We ran CCSD(T)//ωB97X-D3(BJ) on the bimolecular oxidative-addition reaction between CuCl(g) and HBr(g) producing CuHBrCl(g) (remark: the same calculation in ωB97M-V missed its lab check on transition metals' reaction enthalpies; a large T1 diagnostic; a species has a lower, rearranged form; a species is a high-lying triplet, not what would really form) and found that its Δ_rH(298 K) is 172.2 kJ mol⁻¹. We ran r2SCAN ΔSCF on r2SCAN+rVV10 geometries on a Cl atom (bonded to La of the surface; accepting 3 H bonds from O) of reacted Cl2 (split into 2 × Cl (on La)) on (0001)-oriented hexagonal La2O3 with a hydroxylated surface carrying 10.0 OH sites per nm² (0.83 nm⁻² coverage) (remark: its lab check passed, but had no case like this; one of several forms of this termination; the surface is metastable, as it has a lower form; other products may be lower; a little less sure, as it converged slowly) and found that its E_B(Cl 2p3/2) (adsorbate-free surface E_vac = 0, calibrated to one experimental line) is 201.05 eV. We ran r2SCAN+rVV10 on the band of the Hf-O stretch of OH bonded to Hf and Zr (one mode per cell) at the reacting site after the step Hf-O-H* + Zr(NMe2)4 → Hf-O-Zr(NMe2)3* + HNMe2 (earlier: HfCl4 binds at O-H and loses Cl as HCl, then H2O replaces the grafted group's Cl with OH, releasing HCl (three times)) on α-cristobalite SiO2(101) with 4.9 single silanols per nm² (1.6 nm² cell) (remark: the product may have lower forms; less sure, as it couples to atoms that were held) and found that its portion of the band attributable to the stated motion is 44 %. When a Ga atom (bonded to 4 O; 3.74 Å from the defect) at interstitial H (charge -1; as H on metal; nearest metals Ga at 1.5 Å, Ga at 2.4 Å, Ga at 2.8 Å, Ga at 3.1 Å and Ga at 3.3 Å) in amorphous phase of In-Ga-Zn-O with 2:3:1 cation stoichiometry is calculated with DFT-r2SCAN (remark: such values missed their lab check; a learned potential made the glass; usually not the lowest form at this charge; includes a lasting rearrangement of the glass; the sign means little, as η is near 1), the ⁷¹Ga QCC (C_Q) is 13.0 MHz and the EFG tensor asymmetry is 0.91. When an interstitial H defect in the near-interface region of an amorphous HfO2/monolayer WS2 stack (0.4 Å into monolayer WS2 from interface 1, bonded to 1 O in charge state +1 and to 1 Hf in charge state -1) is calculated with TASK (remark: one site in one model; one charge is only metastable; its depth differs with its charge; the same calculation in HSE06 missed its lab check), the (+1/-1) charge transition level above the VBM of monolayer WS2 is 2.24 eV. When In-doped wurtzite CdSe (P6₃mc) with 6.25% of the Cd sites replaced by In (1.1×10²¹ cm⁻³) (periodically arranged neutral impurities, cell dimensions from r2SCAN+rVV10 for the undoped crystal, no spin-orbit interaction) is calculated with LAK on r2SCAN geometries (remark: not checked against measurements), the shift of the lowest split CBM level upon doping is -0.206 eV, the spectral weight (split conduction band edge, lowest level) is 91 %, the E(2nd-lowest split CBM level, doped) − E_CBM(undoped) is 0.881 eV and the spectral weight (split conduction band edge, 2nd-lowest level) is 8 %. We ran PBEsol on rescaled r2SCAN geometries on a free-standing (0001) nanofilm (thickness 0.55 nm) of palladium silicide (Pd2Si) [P-62m, #189] (atomic layers: 3, termination: Pd/Si on both faces, cut 1.75 Å above the next Pd/Si layer, temperature: 300 K, transport direction: [1-100]) (remark: not checked against measurements) and found that its ballistic conductance per unit width is 5.72 G₀/nm, its ballistic conductance normalised to cross-sectional area is 0.818 ×10¹⁵ S/m², its ballistic conductance per unit area normalised by its bulk value is 2.37 and its conductivity normalised by its bulk value at the same constant τ is 1.61. When an N atom (bonded to N and C, and to 2 Co of the surface) of intact adsorbed benzotriazole on bare Co(0001) (coverage 1.19 per nm²) is calculated with RPBE ΔSCF on r2SCAN+rVV10 geometries (remark: its lab check passed, but had no case like this), the N 1s core-level binding energy (CLBE, Fermi-level reference, aligned to one measured peak) is 399.50 eV. When a Zn atom (bonded to 5 O; 3.67 Å from the defect) at an O vacancy (charge 0; the missing O was bonded to 1 Ga and 2 Zn; nearest metals Ga at 1.5 Å, Zn at 1.7 Å, Zn at 2.2 Å, Zn at 3.1 Å and Zn at 3.2 Å) in amorphous phase of In-Ga-Zn-O with 1:1:4 cation stoichiometry is calculated with HSE06 on r2SCAN geometries (remark: such values missed their lab check; a learned potential made the glass), the ⁶⁷Zn C_Q is -22.1 MHz. When scission of surface-bound CCHCHCC into surface-bound CCHCHC and a carbon adatom on Ir(100) is calculated with harmonic transition-state theory on RPBE//rev-vdW-DF2, the log10 of the forward rate constant in s⁻¹ at 200 °C is -0.1, the log10 of the forward rate constant in s⁻¹ at 300 °C is 2.3, the log10 of the forward rate constant in s⁻¹ at 400 °C is 4.0 and the common logarithm of the rate constant of the back reaction in s⁻¹ per site, at 300 °C and unit coverages is -2.6. When the reaction O-H* + MnCp2 → O-Mn(C5H5)* + CpH (first ligand exchange) on hydroxylated α-Al2O3(0001), with 15.3 bridging OH per nm² (1.37 nm² cell) is calculated with r2SCAN+rVV10, the zero-point energy correction to the adsorption energy before reaction is 0.08 eV and the zero-point energy correction to the reaction energy from the separated reactants to the separated products is -0.09 eV. We ran ωB97M-V/C-PCM//B3LYP-D4 on Si-H cleavage by HF2⁻(aq) in Si(SiH3)3-H (cluster model for Si) (1 further explicit water, etchant at 1 mol/L, associative path) (remark: this method missed its lab check; with so few waters the separated reactants lie too high, so the etchant seems too reactive) and found that its free energy of the pre-reaction complex with respect to the isolated reactants at 25 °C is 37.3 kJ mol⁻¹, its ΔG_TS1 relative to the sum of the isolated reactants (Si–F bond making, T = 25 °C) is 66.2 kJ mol⁻¹, its free energy of the adduct intermediate relative to the isolated reactants at 25 °C is 62.2 kJ mol⁻¹ and its G_rel of the product complex (25 °C, reference: infinitely separated reactants) is -36.6 kJ mol⁻¹. We ran r2SCAN+rVV10 on the etch step (*Ge)GeHF2 + HCl(g) → *GeH + GeHClF2(g) (HCl breaking the last Ge-Ge back bond) on Ge(111) with a monolayer of H (one on each outermost Ge atom) (supercell cross-section 1.25 nm²) (remark: this method missed its lab check on barriers) and found that its ΔE‡ relative to the adsorbed reactants is 1.53 eV, its barrier height relative to the separated reactants is 1.25 eV and its transition-state energy relative to the adsorbed products is 1.45 eV. When O-site N paired with Hf-site Al in o-hafnium oxide [Pca21, #29] (charge +1, spin 1/2, on the O site with 3 Hf at a mean 2.10 Å, about C1 symmetry, nucleus: Hf with 7 O at 2.09 to 2.29 Å, 3.12 Å from the atom with the most spin) is calculated with r2SCAN on HSE06 geometries (remark: the electron may be partly the host's own; the isotropic part lacks core polarization), the A_iso(¹⁷⁷Hf) is 24.6 MHz and the ¹⁷⁷Hf dipolar HFC A_dip (A∥ = A_iso + 2A_dip) is 2.05 MHz. We ran ωB97X-D3(BJ) on the CpTa(CO)4 + HI gas-phase protolysis to TaI(CO)4 + CpH and found that its newly formed Ta–I bond distance in product 1 is 2.63 Å, its Mayer bond order of the first product's new tantalum–iodine bond is 1.16, its Hirshfeld partial charge on the Ta atom of the first product is 0.25 e, its newly formed H–C bond distance in product 2 is 1.11 Å and its Mayer bond order of the second product's new hydrogen–carbon bond is 0.92. When the silyl-transfer reaction Sn(CH3)4 + Si2H6 → Sn(SiH3)(CH3)3 + SiH3CH3 in the gas phase is calculated with ωB97M-V//ωB97X-D3(BJ) (remark: not checked against measurements), the activation enthalpy ΔH‡ at 298 K for the singlet pathway from isolated reactants is 271.0 kJ mol⁻¹. We ran B3LYP-D4/C-PCM on the third transition state in the aqueous cleavage of the Si-N bond of Si(OSiH3)(NH2)2-NHSiH3 (a cluster model of silicon oxynitride) by two HF (3 further explicit waters, etchant at 1 mol/L, its parts already together, associative path; at this point: Si-O forms) and found that its Si–N distance to the leaving group is 1.711 Å, its magnitude of the unstable-mode frequency is 56 cm⁻¹, its interatomic distance r(Si-O) for the developing bond is 3.150 Å and its angle of the bond being formed to the leaving-group bond is 170 deg. We ran PW6B95-D3(BJ)//ωB97X-D3(BJ) on the gas-phase silylation Cu(hfac)(cod) + SiH4 → Cu(SiH3)(cod) + Hhfac (Hhfac: hexafluoroacetylacetone (enol), cod: 1,5-cyclooctadiene, hfac: hexafluoroacetylacetonate) (remark: not checked against measurements) and found that its Δ_rH(298 K) is 141.6 kJ mol⁻¹. We ran r2SCAN ΔSCF on r2SCAN+rVV10 geometries on a C atom (in C6H14O3V; bonded to H, O and 2 C; one of 2 alike) of the adsorbed product of the step Si-H* + VO(OiPr)3 → Si-VO(OiPr)2* + iPrOH on Si(100)-(2×1), with one H on each dimer atom (coverage 0.85 per nm²) (remark: its lab check passed, but had no case like this; the product may have lower forms) and found that its E_B(C 1s) (adsorbate-free surface E_vac = 0, calibrated to one experimental line) is 291.24 eV. We ran DFT-HSE06 on Zr-site Y paired with O-site N in zirconium silicate (ZrSiO4) [I41/amd, #141] (most stable configuration of each charge state) (remark: the pair may not be bound; not checked against measurements) and found that its Ω_rel for q = -2 with E_F at the valence-band maximum is 12.8 Å3, its relaxation volume in charge state -2 with the Fermi level at the conduction band minimum is 3.9 Å3, its dΔE_f/dε for (001) in-plane biaxial strain (positive in tension), q = -2, ε_F = 0 at the VBM is -196 meV/%, its lowest slope of formation energy vs. tensile strain among defect orientations, uniaxial stress along [100], charge -2, Fermi level at the valence band maximum is -97 meV/% and its max. dE_f/dε over orientations (uniaxial stress ∥ [100], tensile ε > 0, q = -2, E_F = E_VBM) is -91 meV/%. We ran RPBE on rescaled r2SCAN geometries on the C-N pair (interstitial C and interstitial N) in RuAl [Pm-3m] (CsCl type structure, 108-site supercell, 3.02 Å apart, sharing 2 host neighbours, C beside 2 Al and 4 Ru, N beside 2 Al and 4 Ru) (remark: not checked against measurements) and found that its binding energy (positive for attraction) is -0.119 eV. When surface-bound CH3N(CH3)CH2CHCH2 on aluminum-terminated Ni2Al3(10-11) is calculated with rev-vdW-DF2, the shortest C–Al bond length between adsorbate and surface is 2.04 Å, the shortest N–Al bond length between adsorbate and surface is 2.15 Å, the longest C–C bond in the adsorbed species is 1.55 Å and the r_max(C–N), adsorbate-internal bonds is 1.50 Å. We ran DFT-r2SCAN on an O atom (bonded to 4 In; 3.29 Å from the defect) at an O vacancy holding one H (charge +1; as H on metal; the missing O was bonded to 4 In; nearest metals In at 2.2 Å, In at 2.3 Å, In at 2.3 Å, In at 2.6 Å and In at 3.9 Å) in amorphous In2O3 (remark: such values missed their lab check; a learned potential made the glass) and found that its NQCC C_Q for ¹⁷O is 2.26 MHz and its EFG tensor asymmetry is 0.69. We ran r2SCAN+rVV10 on the AlN (0001) face bearing H2O on one in four first-layer Al atoms and OH on all the others, once it has adsorbed 4.0 HF/nm² (1.00 nm^2 surface supercell) (remark: a rebuilt layer, which a real surface needn't reach; the polar slab has an unscreened field; the starting surface has a lower form) and found that its mean Bader charge before the modification, lifted surface Al bonded to 1 F of the added atoms is 2.52 e and its average Bader charge after modification on lifted surface Al bonded to 1 added F is 2.60 e. We ran DFT-r2SCAN on MgZnO2 in space group Pmc2₁ with 3.12% Ge substitution on the Zn sublattice, 6.6×10²⁰ cm⁻³ (ordered alloy host, neutral periodic dopants, undoped r2SCAN lattice kept, Wyckoff site symmetry m, no SOC) (remark: not checked against measurements; another form is close in energy, and other methods may prefer it) and found that its shift of the valence band maximum on doping, referenced to the host atomic cores is -0.003 eV, its VBM spectral weight is 91 % and its atom-projected weight of Ge at the valence band edge E_V is 0.0 %. When gaseous Mn(NH2)(CO)3⁺ (sextet, cation of: amidotricarbonylmanganese) is calculated with ωB97X-D3(BJ) (remark: a ground state's spin is unsure), the Hirshfeld atomic charge of Mn is 0.44 e, the Hirshfeld charge of the amido ligand is -0.14 e, the lowest CO ligand charge (Hirshfeld) is 0.22 e, the highest Hirshfeld charge on any carbonyl ligand is 0.24 e, the Hirshfeld spin population on the Mn atom is 4.46 and the Hirshfeld spin population of the amido group is 0.27. When HCO/Rh(111) with 1.9 acac nm⁻² preadsorbed (1.57 nm² cell, acac: acetylacetonate) is calculated with RPBE//rev-vdW-DF2 (remark: the same calculation in rev-vdW-DF2 missed its lab check on clean surfaces), the E_f [CH4(g)/H2O(g)/H2(g) reference] is 2.14 eV. When the reaction In(SCH3)2* + F* → In vacancy + InF(SCH3)2(g) at a top In atom (originally bonded to 6 F) on InF3(01-12) facet (1.17 nm^2 surface supercell) is calculated with r2SCAN+rVV10 (remark: not checked against measurements), the ΔE_des of the etch product is 4.45 eV. When a Ga dangling bond (backed by three N) with Ge in place of the Ga near the interface of SiO2 on the polar faces of GaN (0.6 Å into the GaN from interface 1, the Ga face, (0001), of GaN against SiO2) is calculated with DFT-r2SCAN (remark: one site in one model; not checked against measurements), the passivation reaction energy (negative if exothermic) exchanging atoms with Ge and α-Ga (Fermi level at mid-gap of GaN) is 1.15 eV. When monolayer PtS2 on a polar monolayer of α-In2Se3 (2×2 on √3×√3 cells, rotated by 30°, the polar layer strained to fit, the polar layer's dipole towards PtS2, which lies on its fourfold side) is calculated with optB86b-vdW (remark: not checked against measurements; sensitive to the choice of valence shells), the interlayer binding energy per unit area is 16.47 meV Å⁻² and the d_int (distance between the layers' facing atomic planes) is 3.270 Å. When a hydroxyl's O at an O vacancy holding two H (charge +2) in amorphous oxide of Ga and Zn in the atomic ratio 1:5 is calculated with HSE06 ΔSCF on r2SCAN geometries (remark: a learned potential made the glass; some sites include a lasting rearrangement of the glass), the dispersion (1 s.d.) of oxygen 1s core-level shifts among 7 sites is 0.38 eV. When the N-decorated V_O near the interface between amorphous Al2O3 and the (-201) face of β-Ga2O3 (at a depth of 0.7 Å in amorphous Al2O3 from interface 2) is calculated with DFT-HSE06 (remark: one site in one model; shallow levels aren't counted; includes a wider rearrangement of the stack; a more oxidized form may be more stable), the equilibrium charge state for E_F at E_V of β-Ga2O3 is 5 e and the stable defect charge with Fermi energy at the conduction band bottom of β-Ga2O3 is -1 e.